Computed values

A (100)-oriented surface of dodecacalcium hepta-aluminate [I4̄] was studied in DFT (r2SCAN) (remark: perhaps lowered by a distortion), where its surface energy per unit area equals 1.8 J m⁻².

Ca₂CuGa₂P₃ [P6̄m2] (elements: metals) was studied in DFT (r2SCAN), where its minimum site-exchange energy of two unlike atoms equals 1.46 eV.

Cu₂HgAl₂Te₅ [C222₁] was studied in hybrid DFT (HSE06), where its theoretical direct band gap equals 1.61 eV and its theoretical Eg (with SOC) equals 1.38 eV.

Within DFT (r2SCAN), Ti₄Ta₂C₄Sb₃ [P6̄m2] is found to have a ρ of 7.93 g/cm^3, a signed distance to the hull of all other phases (positive above) of 11 meV per atom, an atomisation energy per atom of 6.33 eV per atom and an electronic density of states at the Fermi level N(EF) of 0.40 per eV per atom.

Ta3Se [P4/nmm] was studied in r²SCAN+rVV10, where its sliding barrier ΔE_slide equals 7.53 meV/Å^2 and its sliding barrier ΔE_slide (larger value if there are two inequivalent gaps) equals 7.53 meV/Å^2.

Y₆BeC₅ [P6₃/mcm] was studied in r²SCAN+rVV10, where its K0 equals 113 GPa.

Ag₂MgSiSe₃S [Cm] was studied in r²SCAN+rVV10, where its ρ equals 4.67 g/cm^3, its signed distance to the hull of all other phases (positive above) equals 68 meV per atom and its atomisation energy per atom equals 3.63 eV per atom.

The (13-3) surface of Sc2TaS6 [C2/m] was studied in r²SCAN+D4 (remark: perhaps lowered by a distortion), where its surface energy per unit area equals 0.2 J m⁻².

Within G0W0 with spin-orbit coupling, tetrarooseveltite (bismuth orthoarsenate) is found to have a theoretical band gap Eg of 4.4 eV.

lanthanum oxide nitrate [Pcca] was studied in hybrid DFT (HSE06), where its theoretical direct band gap equals 4.76 eV and its theoretical Eg (with SOC) equals 4.75 eV.

orthorhombic zinc tin nitride [Pna2₁] was studied in r²SCAN+rVV10, where its atomic volume equals 13 Å3/atom.

Within r²SCAN+U, AlWO₄ [P2₁/c] is found to have a K0 of 249 GPa.

Within DFT (r2SCAN), SrCu₂Al [R3̄m] is found to have a K0 of 59 GPa.

Ti2SiC [P63/mmc] was studied in r²SCAN+rVV10, where its theoretical band gap Eg equals 0.0 eV.

Within DFT (r2SCAN), BiMg₄Se₂I [I4̄] is found to have a ρ of 3.93 g/cm^3, a signed distance to the hull of all other phases (positive above) of 91 meV per atom and an atomisation energy per atom of 2.91 eV per atom.

La2BiInO7 [P4122] was studied in DFT (r2SCAN) (remark: no self-trapped carrier was found), where its self-trapping energy of the electron polaron equals 0.00 eV.

Within DFT (r2SCAN), the (001) surface of Sc5N7 [P4/mmm] is found to have a surface energy per unit area of 0.2 J m⁻².

A (011)-oriented surface of La₃Ni₂Cu₉ [Immm] (spin-restricted) was studied in DFT (r2SCAN) (remark: perhaps lowered by a distortion), where its surface energy per unit area equals 1.1 J m⁻².

Within r²SCAN+U+rVV10, Cu₂AlSi₄O₁₁(OH) [P1] is found to have an exfoliation energy (E_exf) of 17.7 meV/Å^2 and an exfoliation energy excluding the vdW contribution of 4.4 meV/Å^2.

Co₃CuGa₄ [R3] was studied in r²SCAN+rVV10, where its G equals 79 GPa and its elastic modulus (E) equals 203 GPa.

Within HSE06 with spin-orbit coupling where it matters, over all directions, Ca₄CdO₅ [C2/m] is found to have an average electron effective mass of 0.44 m_0.

BaB4C2N2 [Cmce] was studied in DFT (r2SCAN), where its total magnetic moment per atom equals 0.0 μ_B/atom.

Within DFT (r2SCAN), NiPd4Al [Cmmm] is found to have a G of 60 GPa and an elastic modulus (E) of 163 GPa.

Cu₃Ga₄Se₈ [C2] was studied in r²SCAN+rVV10, where its K0 equals 59 GPa.